Computed values

Crystal & Space group & System & Theory & Result \\
\hline
Fr2Se3 & Cmc21 & (110) surface, 13.0 Å film & DFT-HSE06 & nearest-neighbor distance averaged over all atoms 2.867 Å; vertical distance between the film's topmost and bottommost nuclei 12.16 Å; min. internuclear distance 2.351 Å \\
La3Zn2Al(1 1 0) & P4/mmm & 7.8 Å film & DFT-r2SCAN & nearest-neighbor distance averaged over all atoms 3.177 Å; vertical distance between the film's topmost and bottommost nuclei 5.141 Å; min. internuclear distance 3.133 Å \\
CsAu2P(0 1 0) & Cmcm & 14.4 Å film & DFT-HSE06 & nearest-neighbor distance averaged over all atoms 2.685 Å; vertical distance between the film's topmost and bottommost nuclei 11.44 Å; min. internuclear distance 2.353 Å \\
Pd8AuSn2(0 0 1) & Immm & 6.0 Å film & DFT-r2SCAN & nearest-neighbor distance averaged over all atoms 2.677 Å; vertical distance between the film's topmost and bottommost nuclei 4.336 Å; min. internuclear distance 2.632 Å \\
Ge2SnTe4(1 1 0) & C2/m & 3.9 Å film & DFT-r2SCAN & nearest-neighbor distance averaged over all atoms 2.768 Å; vertical distance between the film's topmost and bottommost nuclei 2.656 Å; min. internuclear distance 2.716 Å \\
Ag2CdGeS4(1 0 0) & I-42m & 5.6 Å film & DFT-r2SCAN & nearest-neighbor distance averaged over all atoms 2.290 Å; vertical distance between the film's topmost and bottommost nuclei 5.423 Å; min. internuclear distance 2.137 Å \\
Ru3Rh3Co2 & R-3m & (11-20) surface, 4.0 Å film & DFT-PBEsol & nearest-neighbor distance averaged over all atoms 2.434 Å; vertical distance between the film's topmost and bottommost nuclei 2.497 Å; min. internuclear distance 2.227 Å \\
TiMoGe4 & - & (110) film, about 8 Å thick (on the ordered crystal's own axes), with Al for the outermost Ge & DFT-PBEsol & nearest-neighbor distance averaged over all atoms 2.545 Å; thickness d from the bottommost to the topmost atom 7.987 Å; substituent–host NN distance in the slab 2.479 Å \\
Co2PtNi2Al5 & - & (101) film, about 8 Å thick (on the ordered crystal's own axes), with Si for the outermost Al & DFT-PBEsol & nearest-neighbor distance averaged over all atoms 2.420 Å; thickness d from the bottommost to the topmost atom 7.914 Å; substituent–host NN distance in the slab 2.344 Å \\
Zn2NI(0 0 1) & Pnma & 11.8 Å film & DFT-HSE06 & nearest-neighbor distance averaged over all atoms 2.124 Å; vertical distance between the film's topmost and bottommost nuclei 10.26 Å; min. internuclear distance 1.836 Å \\
La5SnTe4(1 1 0) & I4/m & 14.4 Å film & DFT-r2SCAN & nearest-neighbor distance averaged over all atoms 3.170 Å; vertical distance between the film's topmost and bottommost nuclei 13.35 Å; min. internuclear distance 3.062 Å \\
ZrPdIn2 & - & (001)-oriented film, about 10 Å thick (on the ordered crystal's own axes), with Tl for the outermost In & DFT-PBEsol & nearest-neighbor distance averaged over all atoms 2.791 Å; thickness d from the bottommost to the topmost atom 10.09 Å; substituent–host NN distance in the slab 3.050 Å \\
L21 ScPd2Ga(1 1 0) & - & 6.7 Å film & DFT-r2SCAN & nearest-neighbor distance averaged over all atoms 2.660 Å; vertical distance between the film's topmost and bottommost nuclei 4.660 Å; min. internuclear distance 2.593 Å \\
Ru2Co3Ni(11-20) & P3m1 & 6.5 Å film & DFT-PBEsol & nearest-neighbor distance averaged over all atoms 2.392 Å; vertical distance between the film's topmost and bottommost nuclei 5.178 Å; min. internuclear distance 2.323 Å \\
NiCu3(0 0 1) & Pmmn & 12.9 Å film & DFT-r2SCAN & nearest-neighbor distance averaged over all atoms 2.465 Å; vertical distance between the film's topmost and bottommost nuclei 11.28 Å; min. internuclear distance 2.426 Å \\
Fe4Co(0 0 1) & Fmmm & 9.9 Å film & DFT-r2SCAN & nearest-neighbor distance averaged over all atoms 2.452 Å; vertical distance between the film's topmost and bottommost nuclei 7.991 Å; min. internuclear distance 2.440 Å \\
Ag2AuIn & P3m1 & (11-20) surface, 7.5 Å film & DFT-r2SCAN & nearest-neighbor distance averaged over all atoms 2.811 Å; vertical distance between the film's topmost and bottommost nuclei 6.952 Å; min. internuclear distance 2.774 Å \\
PtGeTe(0 1 0) & Pca2_1 & 18.9 Å film & DFT-r2SCAN & nearest-neighbor distance averaged over all atoms 2.550 Å; vertical distance between the film's topmost and bottommost nuclei 17.40 Å; min. internuclear distance 2.467 Å \\
Sc5Ru4Ga & P4/mmm & (110) surface, 9.1 Å film & DFT-r2SCAN & nearest-neighbor distance averaged over all atoms 2.696 Å; vertical distance between the film's topmost and bottommost nuclei 7.069 Å; min. internuclear distance 2.612 Å \\
SnGeSSe & Pmmn & (100) surface, 6.0 Å film & DFT-PBEsol & nearest-neighbor distance averaged over all atoms 2.681 Å; vertical distance between the film's topmost and bottommost nuclei 4.067 Å; min. internuclear distance 2.614 Å \\
4H-Ag(10-11) & P6_3/mmc & 9.0 Å film & DFT-r2SCAN & nearest-neighbor distance averaged over all atoms 2.852 Å; vertical distance between the film's topmost and bottommost nuclei 7.483 Å; min. internuclear distance 2.836 Å \\
BaAg2GaGe & - & (100)-oriented film, about 9 Å thick (on the ordered crystal's own axes), with Zn for the outermost Ag & DFT-PBEsol & nearest-neighbor distance averaged over all atoms 2.727 Å; thickness d from the bottommost to the topmost atom 6.848 Å; substituent–host NN distance in the slab 2.488 Å \\
Ag3Ga2(0001) & R-3 & 10.7 Å film & DFT-r2SCAN & nearest-neighbor distance averaged over all atoms 2.638 Å; vertical distance between the film's topmost and bottommost nuclei 8.737 Å; min. internuclear distance 2.502 Å \\
ordered Ge0.5Si2.5C(11-20) & P3m1 & 5.0 Å film & DFT-r2SCAN & nearest-neighbor distance averaged over all atoms 1.987 Å; vertical distance between the film's topmost and bottommost nuclei 4.410 Å; min. internuclear distance 1.784 Å \\
Zr3Co2PdAl3(10-10) & P-62m & 6.0 Å film & DFT-r2SCAN & nearest-neighbor distance averaged over all atoms 2.515 Å; vertical distance between the film's topmost and bottommost nuclei 4.692 Å; min. internuclear distance 2.466 Å \\
Cs2TaBr2I4(1 1 0) & C2/m & 12.9 Å film & DFT-PBEsol & nearest-neighbor distance averaged over all atoms 2.913 Å; vertical distance between the film's topmost and bottommost nuclei 9.757 Å; min. internuclear distance 2.537 Å \\
Ag4Zn5(1 0 0) & I4/mmm & 4.1 Å film & DFT-r2SCAN & nearest-neighbor distance averaged over all atoms 2.670 Å; vertical distance between the film's topmost and bottommost nuclei 2.828 Å; min. internuclear distance 2.624 Å \\
Sc5AuAl4 & P4/mmm & (110) surface, 9.5 Å film & DFT-r2SCAN & nearest-neighbor distance averaged over all atoms 2.885 Å; vertical distance between the film's topmost and bottommost nuclei 7.727 Å; min. internuclear distance 2.789 Å \\
WCo(10-10) & R-3m & 6.2 Å film & DFT-r2SCAN & nearest-neighbor distance averaged over all atoms 2.441 Å; vertical distance between the film's topmost and bottommost nuclei 4.643 Å; min. internuclear distance 2.382 Å \\
PdNi2InSb(11-20) & P3m1 & 6.3 Å film & DFT-r2SCAN & nearest-neighbor distance averaged over all atoms 2.539 Å; vertical distance between the film's topmost and bottommost nuclei 4.438 Å; min. internuclear distance 2.417 Å \\
Ca2AgN & Cmcm & (001) surface, 9.8 Å film & DFT-r2SCAN & nearest-neighbor distance averaged over all atoms 2.489 Å; vertical distance between the film's topmost and bottommost nuclei 7.391 Å; min. internuclear distance 2.355 Å \\
LaAu6(0 1 0) & C2/c & 7.8 Å film & DFT-r2SCAN & nearest-neighbor distance averaged over all atoms 2.778 Å; vertical distance between the film's topmost and bottommost nuclei 6.908 Å; min. internuclear distance 2.681 Å \\